According to PET-OMat-S (machine-learned potential), tetragonal CaYPt2 (P4/mmm, No. 123) (-0.75% uniaxial strain along [001]) has a strain energy per atom of 0.290 meV/atom and a uniaxial stress (tension positive) of -0.563 GPa.